DFT results

formula	space group	method	formation energy from the elements [eV/atom]
Ba6AuBi2I3	C2/m	r2SCAN+rVV10	-1.43
Ba4LaTi5O15	C2/m	r2SCAN+U	-3.45
Y3RhAg2	Cmmm	r2SCAN meta-GGA	-0.50
HfTi3Sb2	I4mm	r2SCAN meta-GGA	-0.55
Li3Pm2YS6	C2/m	r2SCAN meta-GGA	-2.08
Ba5Sr5Bi6	Amm2	r2SCAN+rVV10	-1.12
Ta6NbFe5	Immm	r2SCAN meta-GGA	0.01
Sc2Hf4C3S3	C2/c	r2SCAN meta-GGA	-1.53
LaRh2In	P6_3/mmc	r2SCAN meta-GGA	-0.65
C14H10S5	P-1	r2SCAN+rVV10	0.08
Sc4RuIn	C2/c	r2SCAN meta-GGA	-0.41
NdOsO4	Pna21	r2SCAN meta-GGA	-2.26
Zr3SiC	Cmcm	r2SCAN meta-GGA	-0.88
LiRaYO3	Cmcm	r2SCAN meta-GGA	-2.99
Y2Ni4ZnGa3	P-4m2	r2SCAN meta-GGA	-0.54
BiV5O10	C2/m	r2SCAN+U	-2.34